## vacant Si site near the interface between a SiO2 overlayer and Si0.5Ge0.5(001) constrained to the in-plane lattice of Si, 7.9 angstroms inside the Si0.5Ge0.5 from interface 1, at a site with 2 Ge and 2 Si bonds
TASK results
remark: one site in one model; the same calculation in HSE06 missed its lab check
thermodynamic charge-state transition energy (0/-1) from the valence band top of Si0.5Ge0.5: 0.16 eV
thermodynamic charge-state transition energy (-1/-2) from the valence band top of Si0.5Ge0.5: 0.37 eV